Computed values

compound; symmetry; system; theory; lowest optical-branch frequency at the BZ center (negative for an imaginary mode) [cm⁻¹]
Ba2CaAs2; Ibam; -; PET-OMAD-S (machine-learned potential); 47.53
SiH8; I-4m2; at 1 GPa; HSE06+D3; 79.88
IrPd2AgO6; R3; -; SevenNet-0 (machine-learned potential); 65.48
In2BiSe; P4/mmm; -; GAM; -64.98